Calculated properties

HSE06 ΔSCF on r2SCAN geometries predicts that a Ga atom (neighbours O at 1.82, 1.88 and 1.88 Å; H at 1.64 Å; nearest metal Zn at 3.06 Å; 1.64 Å from the defect) at an O vacancy holding one H (charge +1; as H on metal; the missing O was bonded to 1 In, 1 Ga and 1 Zn; nearest metals Ga at 1.7 Å, Zn at 2.1 Å, In at 2.1 Å, In at 3.6 Å and In at 3.8 Å) in amorphous phase of In-Ga-Zn-O with 2:1:1 cation stoichiometry (remark: not checked against measurements; a learned potential made the glass; without the cell's charged background, about 0.2 eV higher per unit of positive charge) has a Ga 2p chemical shift in binding energy, referenced to the average of all Ga sites in the defect-free film of 0.21 eV.

r2SCAN ΔSCF gives a Ga atom (neighbours O at 1.81, 1.83, 1.84 and 1.87 Å; nearest metal Zn at 2.71 Å) in amorphous InGaZnO4 of low density (5.24 g/cm³) (defect-free, quenched sample 4) (remark: not checked against measurements; a learned potential made the glass) a Ga 2p chemical shift in binding energy, referenced to the average of all Ga sites in the defect-free film of -0.01 eV.

HSE06 ΔSCF on r2SCAN geometries gives a Ga atom (neighbours O at 1.82, 1.84, 1.90 and 1.91 Å; nearest metal In at 3.17 Å; 2.36 Å from the defect) at interstitial H (charge +1; as a hydroxyl; nearest metals Ga at 2.4 Å, In at 2.7 Å, Ga at 3.0 Å, Ga at 3.0 Å and In at 3.1 Å) in amorphous oxide of In and Ga in the atomic ratio 1:1 (remark: not checked against measurements; a learned potential made the glass; without the cell's charged background, about 0.2 eV higher per unit of positive charge) a Ga 2p chemical shift in binding energy, referenced to the average of all Ga sites in the defect-free film of 0.61 eV.

LAK ΔSCF on r2SCAN geometries predicts that a Ga atom (neighbours O at 1.85, 1.86 and 1.91 Å; H at 1.54 Å; nearest metal Zn at 3.01 Å; 1.54 Å from the defect) at an O vacancy holding one H (charge -1; as H on metal; the missing O was bonded to 1 In, 1 Ga and 1 Zn; nearest metals Ga at 2.1 Å, Zn at 2.3 Å, Zn at 3.1 Å, In at 3.4 Å and Zn at 3.5 Å) in amorphous phase of In-Ga-Zn-O with 1:3:6 cation stoichiometry (remark: not checked against measurements; a learned potential made the glass; it may ionize in a larger cell; metals trap two of the electrons, and in HSE06 such forms are almost never as stable as charge +1; without the cell's charged background, about 0.2 eV higher per unit of positive charge) has a Ga 2p chemical shift in binding energy, referenced to the average of all Ga sites in the defect-free film of -0.04 eV.

LAK ΔSCF on r2SCAN geometries gives a Ga atom (with a share of the trapped electrons; neighbours O at 1.86, 1.97, 1.99 and 1.99 Å; nearest metal In at 2.78 Å; 1.85 Å from the defect) at an O vacancy (charge 0; the missing O was bonded to 2 In and 1 Ga; nearest metals In at 1.6 Å, Ga at 1.9 Å, In at 2.0 Å, Ga at 3.2 Å and Ga at 3.2 Å) in amorphous phase of In-Ga-Zn-O with 1:3:2 cation stoichiometry (remark: not checked against measurements; a learned potential made the glass) a Ga 2p chemical shift in binding energy, referenced to the average of all Ga sites in the defect-free film of 0.27 eV.

HSE06 ΔSCF on r2SCAN geometries gives a Ga atom (with a share of the trapped electrons; neighbours O at 1.87, 1.89 and 1.93 Å; nearest metal In at 2.60 Å; 3.46 Å from the defect) at interstitial H (charge -1; as a hydroxyl; nearest metals Ga at 2.4 Å, Ga at 2.4 Å, Ga at 2.5 Å, In at 2.7 Å and In at 2.9 Å) in amorphous In-Ga-Zn oxide (In:Ga:Zn = 1:4:1) (remark: not checked against measurements; a learned potential made the glass; metals trap two of the electrons, and in HSE06 such forms are almost never as stable as charge +1; includes a lasting rearrangement of the glass; without the cell's charged background, about 0.2 eV higher per unit of positive charge) a Ga 2p chemical shift in binding energy, referenced to the average of all Ga sites in the defect-free film of -0.43 eV.

HSE06 ΔSCF on r2SCAN geometries predicts that an arsenic-on-gallium antisite in CuAu-I ordered InGaAs$_2$ (P$\bar{4}$m2) (In and Ga in alternate (001) planes (the real alloy is mostly random), charge +2, atom: Ga with 4 As at 2.46 to 2.56 Å, 4.2 Å from the defect) (remark: such values missed their lab check, which had only other elements; one k-point can split like atoms by about 0.3 eV) has a change in gallium 2p binding energy from its perfect-crystal value of 0.50 eV.

LAK ΔSCF on r2SCAN geometries predicts that a Ga atom (with a share of the trapped electrons; neighbours O at 1.88, 1.91 and 1.95 Å; nearest metal Ga at 2.44 Å; 3.81 Å from the defect) at interstitial H (charge -1; as a hydroxyl; nearest metals Ga at 2.4 Å, Ga at 2.5 Å, Ga at 2.5 Å, Ga at 2.6 Å and Ga at 2.7 Å) in Ga$_2$O$_3$ (amorphous) (remark: not checked against measurements; a learned potential made the glass; metals trap two of the electrons, and in HSE06 such forms are almost never as stable as charge +1; includes a lasting rearrangement of the glass; without the cell's charged background, about 0.2 eV higher per unit of positive charge) has a Ga 2p chemical shift in binding energy, referenced to the average of all Ga sites in the defect-free film of -0.34 eV.